Within MACE-MPA-0 (machine-learned potential), Ga2ScYN4 (C2/m) is found to have a min. optical phonon freq. at Γ (imag. as negative) of 85.63 cm^-1. Ni3Cd2Si (R-3m) (lattice fixed to that of Mg2Ni3Si) was studied in PET-OMat-S (machine-learned potential), where its min. optical phonon freq. at Γ (imag. as negative) equals 110.0 cm^-1. Within SOGGA, AgCu (P6/mmm) is found to have a min. optical phonon freq. at Γ (imag. as negative) of -69.23 cm^-1. ZnRbCsTe (F-43m) was studied in r2SCAN, where its min. optical phonon freq. at Γ (imag. as negative) equals 41.05 cm^-1, its ⟨ε∞⟩ equals 5.751, its static refractive index n(0) averaged over directions equals 2.398 and its signed birefringence (nε − nω) equals 0.000. Within r2SCAN, Sn3Si7 (I-4m2) (under uniaxial strain of +1.5% in the [110] direction) is found to have a min. optical phonon freq. at Γ (imag. as negative) of 39.48 cm^-1. SnCoLa2 (R3m) ((11-20) biaxial strain, ε = -0.8%) was studied in r2SCAN, where its min. optical phonon freq. at Γ (imag. as negative) equals 80.24 cm^-1. BiHgSrNa (F-43m) was studied in SevenNet-0 (machine-learned potential), where its min. optical phonon freq. at Γ (imag. as negative) equals 37.46 cm^-1. Within r2SCAN, KLiF2 (R-3m) (remark: doubtful: two programs disagree under PBEsol) is found to have a min. optical phonon freq. at Γ (imag. as negative) of -46.17 cm^-1.